First-principles data

hydroxyl-terminated hexagonal La₂O₃(0001) with a surface OH density of 10.0 nm⁻², C atom (in C7H12NOZr; bonded to 3 H and N; one of 2 alike) of the adsorbed product of the step O-Zr(C5H5)(NMe2)2* + H2O → O-Zr(C5H5)(NMe2)(OH)* + HNMe2 (earlier: ZrCp(NMe2)3 binds at O-H and loses NMe2 as HNMe2), adsorbate coverage of 0.83 per nm² | r2SCAN on r2SCAN+rVV10 geometries (remark: one of several forms of this termination; the surface is metastable, as it has a lower form; the product may have lower forms; a little less sure, as it converged slowly) | Bader charge of C (with the core hole, counting its charge): -0.76 e | adsorbate's gain of Bader electrons with the core hole (which overstates the charge transfer): 0.13